Simulation summary

When gaseous In(OAc) (name: (acetato)indium) is calculated with binary-encounter-Bethe (BEB) theory on G0W0 levels//ωB97X-D3(BJ) (remark: not checked against measurements), the total ionisation cross section σ_ion for 10 eV electrons is 0.145 Å², the total ionisation cross section σ_ion for 12 eV electrons is 0.659 Å², the total ionisation cross section σ_ion for 15 eV electrons is 1.80 Å², the total ionisation cross section σ_ion for 20 eV electrons is 4.21 Å², the total ionisation cross section σ_ion for 30 eV electrons is 7.81 Å² and the total ionisation cross section σ_ion for 50 eV electrons is 11.3 Å².
We ran PBEsol (partly with r²SCAN force constants) + T-matrix and Boltzmann transport on the point defect Na_Al in aluminum antimonide (charge state -2, free-carrier scattering neglected) (remark: the same calculation in r2SCAN missed its lab check on dopants that give free carriers; the defect's scattering is probably a little low; rough, as an atom is too loosely held to be harmonic) and found that its number density of defects degrading the 300 K lattice thermal conductivity by 10% is 1.2e+18 cm^-3 and its number density of defects degrading the 300 K lattice thermal conductivity by 50% is 3e+19 cm^-3.
We ran ωB97M-V/C-PCM//B3LYP-D4 on aqueous Si-N bond rupture in the Si(OSiH3)3-NHSiH3 cluster model of Si oxynitride with H3PO4 and H3O⁺ as co-reactants (extra explicit H2O: 3, etchant: 1 mol/L, preassociated, mechanism: associative) (remark: this method missed its lab check; ωB97M-V's Si-N barriers are far below those from measured etch rates) and found that its Gibbs free energy barrier at 25 °C (largest rise from the reactants or any preceding minimum) is 37.8 kJ/mol and its log10(k_Eyring/s⁻¹) per bond at 25 °C with 1 mol/L pre-associated etchant is 6.2.
We ran r²SCAN+rVV10 on the reaction ZrCl4 → ZrCl3* + Cl* (dissociative adsorption) on anatase TiO2(101) without adsorbates (A_cell = 1.16 nm²) and found that its saddle-point distance R(Zr···O) of the bond formed in the reaction is 1.93 Å, its saddle-point distance R(Cl···Ti) of the bond formed in the reaction is 2.31 Å and its TS bond length of the scissile Zr-Cl bond is 3.36 Å.
We ran DFT-r2SCAN on a Si dangling bond with N_3 back-bonding and an added S, near the Si3N4/GaN interface on the polar faces (interface 2 between GaN (N face, (000-1)) and amorphous Si3N4, 1.0 Å into the Si3N4) (remark: one site in one model; shallow levels aren't counted; a lower structure may be missing; the passivant also bonds to other atoms; its rebonding leaves an atom further out short of a bond) and found that its thermodynamically stable charge state for EF at the GaN valence band maximum is 1 e and its stable charge state at the CBM of GaN is -1 e.
We ran PBEsol + Landauer transport on Ru substituting for Ti at the (131) twin boundary in C54 TiSi2 (1.37 solute atoms per nm², with a the shortest axis and c the longest) (remark: the same calculation in r2SCAN missed its lab check on pure metals' clean boundaries; may not be converged) and found that its additional specific resistance due to the solute is 0.010 fΩ m², its RA is 1.93 fΩ m², its mean electron reflectivity is 54.6 % and its Landauer conductance divided by cross-sectional area is 0.2828 ×10¹⁵ S/m².
We ran LAK on r²SCAN geometries on an O atom (neighbours In at 2.05 Å (which has 5 O), In at 2.09 Å (5 O), In at 2.18 Å (5 O); 2.56 Å from the defect) at an O vacancy holding one H (charge +1; as H on metal; the missing O was bonded to 3 In and 1 Ga; nearest metals Ga at 1.8 Å, In at 2.2 Å, In at 2.5 Å, In at 2.8 Å and In at 3.6 Å) in amorphous In-Ga-Zn-O (In:Ga:Zn = 10:1:1) (remark: such values missed their lab check; a learned potential made the glass; the structure isn't a minimum in HSE06) and found that its oxygen-17 quadrupolar coupling C_Q is 5.22 MHz and its quadrupolar asymmetry is 0.84.
When the etch step F2(g) → 2 F (together on a further Si), with the surface's Ge-Si and Si-F parted, and Ge-F formed (the first reaction of F2 near the Ge-Si back bond of (*Si)GeF3; once the site has reacted with 2 F2) on Si0.5Ge0.5(100)-(2×1) surface, each dimer atom capped by one F (near the site: one Si atom starts bonded to Si at 2.35, Si at 2.37, Si at 2.37, Ge at 2.38 Å, 1.22 nm² cell) is calculated with HSE06-D3(BJ)//r²SCAN+rVV10 (remark: not checked against measurements; one random arrangement of the alloy), the energy of adsorption before the reaction step (negative if bound) is -0.05 eV and the E(product) − E(separated reactants) is -6.62 eV.
When the S_C-B_C associate in 4H-silicon carbide (4H polytype, charge 0, spin 1/2, on the hexagonal site of C and the quasi-cubic site of C, about C1 symmetry, nucleus: Si with 4 C at 1.88 to 1.90 Å, 2.73 Å from the atom with the most spin) is calculated with DFT-HSE06 (remark: probably depends on the cell's size; the isotropic part lacks core polarization), the ²⁹Si HFC Axx (principal value of smallest magnitude) is 0.41 MHz, the intermediate-magnitude principal value of the ²⁹Si hyperfine tensor is 7.12 MHz and the ²⁹Si principal hyperfine coupling constant of largest magnitude is 7.53 MHz.
When the reaction Ge-H* + Ti(OiPr)4 → Ge-OiPr* + TiH(OiPr)3 (ligand's swap with surface hydrogen) on H-passivated Ge(100)-(2×1), each dimer atom bonded to one H (in-plane supercell area 1.28 nm²) is calculated with RPBE//r²SCAN+rVV10 (remark: not checked against measurements), the energy of adsorption before reaction, with negative values for bound states is 0.51 eV, the net reaction energy including product desorption, from separated reactants to separated products is 1.25 eV, the reaction energy at the most stable site found, from separated reactants to separated products is 1.35 eV, the E_rxn with the gaseous product still adsorbed, relative to the separated reactants is 2.40 eV and the desorption energy E_des (gaseous product) is -1.15 eV.
We ran DD-PBE0 on a substitutional nitrogen impurity (N_O) in an amorphous oxide of In and Zn in the atomic ratio 1:2 (Fermi energy set to the CBM, with respect to ½N2 and ½O2) (remark: a learned potential made the glass; not checked against measurements, and a related check on crystals missed) and found that its standard deviation of the defect formation energy across sites (q = +1) is 0.43 eV.
We ran rev-vdW-DF2 on solid Fe(C5H4Br)(C5H5) (C5H4Br has SMILES Brc1ccc[cH-]1) (molecular crystal, space group P21/c, 8 formula units per primitive cell) and found that its dens. is 2.009 g/cm^3 and its lattice parameter along the unique axis is 11.576 Å.
We ran DFT-PBEsol on atomic site-swapping disorder in cubic AlZr3 [Pm-3m] (LRO parameter 0.74, ordered = 1, random = 0) and found that its root mean square deviation (RMSD) of atomic positions from the lattice sites is 0.10 Å and its ε_max, largest principal strain against the volume-matched perfect crystal, in any cell, ±2 pp is 0.6 %.
We ran DFT-PBEsol on cubic scandium nitride [Fm-3m] (under uniaxial tension along [111], all other stress components relaxed) (remark: past the first instability in r2SCAN) and found that its true stress at 25% tensile strain is 79.0 GPa, its true stress at 27.5% tensile strain is 82.6 GPa, its true stress at 30% tensile strain is 85.6 GPa, its true stress at 32.5% tensile strain is 86.9 GPa, its true stress at 35% tensile strain is 88.7 GPa and its true stress at 37.5% tensile strain is 89.0 GPa.
When rock-salt GaN co-doped with 2.08 at.% Li and 4.17 at.% Hf (cation basis) (unstressed, disorder represented by a single Ga45Hf2LiN48 quasirandom cell) is calculated with DFT-PBEsol (remark: not checked against measurements), the cell length a is 4.241 Å.
We ran HSE06 on r²SCAN+rVV10 geometries on polar orthorhombic (Pca21) HfO2 with Y on 3.12% of the cation sites and V on 3.12% of the cation sites (stress-free, one quasi-random Hf30YVO64 cell, lowest unconstrained path found for polarization reversal in 32 formula units) (remark: not checked against measurements; the saddle is unconfirmed) and found that its polarisation switching barrier is 39.3 meV per formula unit.
When the point defect Al_Sn in rutile tin dioxide [P4_2/mnm] (total spin moment of 1 μB in the 0 charge state and 0 μB in the -1 charge state) is calculated with DFT-HSE06 (remark: from an extrapolated curve; such values missed their lab check), the structural relaxation energy of the q = 0 state from the atomic positions of the q = -1 state is 1.04 eV and the Huang–Rhys factor S for relaxation in charge state 0 from the geometry of charge state -1 is 29.
We ran DFT-r2SCAN on ZrO2 in the antipolar Pbca structure with a cation-site Sn doping level of 6.25% (-2% biaxial strain relative to the polar phase's (111) plane, lowest-energy orientation for this phase, one Zr30Sn2O64 SQS cell) (remark: not checked against measurements) and found that its energy relative to the polar orthorhombic Pca2_1 film is -18.6 meV per formula unit.
We ran HISS on an O vacancy with added H near the interface of amorphous Al2O3 on amorphous SiO2 (2.6 Å into the amorphous Al2O3 from interface 1) (remark: one site in one model; the passivant doesn't stay bonded at the defect; includes a wider rearrangement of the stack; its depth differs with its charge; the same calculation in HSE06 missed its lab check) and found that its trap energy ET − EV for the +3/+1 transition, with respect to the a-Al2O3 valence band is 3.35 eV.
When Mo-substituted Zn2SnO4 (P4122) (3.12% Zn-site substitution, [Mo] = 7.7×10²⁰ cm⁻³) (ordered array of neutral impurities, 6 nearest-neighbor O, pure host's r2SCAN lattice, spin-orbit coupling neglected) is calculated with TASK on r²SCAN geometries (remark: the same calculation in HSE06 missed its lab check), the Fermi energy referenced to the VBM is 3.766 eV, the absorption-edge blueshift is 0.858 eV, the electron optical effective mass is 0.424 mₑ and the unscreened plasma frequency is 1.58 eV.
When Si–N bond cleavage in Si(OH)3-N(CH3)SiH3 (a cluster model of SiCN) by HF in aqueous solution (3 added explicit waters, c(etchant) = 1 mol/L, along the associative path) is calculated with LC-ωPBE-D3(BJ)/SMD//B3LYP-D4 (remark: this method missed its lab check; the change with temperature is unreliable; ωB97M-V's Si-N barriers are far below those from measured etch rates), the log10 k (Eyring, per bond, k in s⁻¹, 80 °C, 1 M etchant) is 5.3.
We ran DFT-r2SCAN on a W atom (bonded to 1 H at 1.76 Å and 10 W at 2.62 to 3.21 Å; bonded to the added H; in the electrode's outer plane) at H on O's site (1.5 Å into the amorphous Al2O3 from the electrode's outer plane) in a stack of W(110)/a-Al2O3/W(110) stack with 6.2 extra O atoms per nm² (remark: one small model of the interface; the stack has a lower, rebuilt form; includes a wider rearrangement of the stack; atoms move off their sites) and found that its q_Bader(W) in the ground state is 0.23 e.
We ran r²SCAN with a full core hole on an O atom (neighbours Zn at 2.04 Å (which has 5 O), In at 2.11 Å (6 O), In at 2.18 Å (3 O), In at 2.23 Å (6 O); 3.4 Å from the defect) at an O vacancy (charge 0; the missing O was bonded to 2 In and 2 Zn; nearest metals In at 1.4 Å, Zn at 1.7 Å, In at 2.6 Å, Zn at 2.7 Å and Zn at 3.0 Å) in amorphous In-Zn oxide (In:Zn = 1:1) (1 eV broadening, energy scale calibrated to ZnO's measured peak) (remark: not checked against measurements; a learned potential made the glass; it may ionize in a larger cell) and found that its σ_peak (O K-edge absorption, 1st of 2 peaks) is 1.10 Mb and its absolute height of the 2nd of 2 peaks in the oxygen K-edge absorption spectrum is 0.72 Mb.
When Rh on In's site in InAl3As4 [P-43m] (an ordered alloy) is calculated with r²SCAN with HSE06 band edges (remark: such peaks were too low in GaN), the Eem (radiative e⁻ capture, initial charge 0) is 0.89 eV.